r2SCAN gives a (10-10) slab of vanadium molybdenum phosphide VMoP2 (P-3m1, No. 164) (5.4 Å thick film) an average DOS within approximately ±0.2 eV of the Fermi level of 0.656 states/eV per atom. r2SCAN predicts that the (10-10) surface of Nb2RuCo3 (P63/mmc) (4.1 Å film) has an average DOS within approximately ±0.2 eV of the Fermi level of 0.932 states/eV per atom, a near-EF spin polarization of -13.63 % and a highest spin moment of any atom of 1.809 μB.